| compound | symmetry | system | method | remark | calculated band-gap energy [eV] |
|---|---|---|---|---|---|
| LiMgCdScTe4 | C2 | - | WC | - | 1.77 |
| Ti$_{3}$AuAl$_{2}$(110) slab | P4/mmm | 8.0 Å slab | HSE06 | - | 0.00 |
| Mo5Ir4Ni | P4/mmm | - | HSE06 | - | 0.00 |
| Rb$_{2}$Au$_{2}$SeTe(010) slab | Amm2 | 10.5 Å slab | HSE06 | doubtful: the cells may differ in a second way, such as a distortion that only some of them made, so their differences needn't come from the stated change | 2.46 |
| In4Sb4Se3S | Cm | - | TPSSh | - | 1.40 |
| Ag$_{2}$HgGeSSe$_{3}$ | Cm | - | HSE06 | - | 0.69 |
| TiCu$_{2}$(10$\bar{1}$0) slab | P6/mmm | 3.6 Å slab | optB86b-vdW | - | 0.00 |
| YIr4Ga6 | I-42m | - | MS0 | - | 0.00 |